DFT results

r²SCAN run on tungsten diphosphide (Cmc21), calcium incorporated on the tungsten sublattice (Ca_W), substitution level 1/12 finished: ΔE_sub = 1.5 eV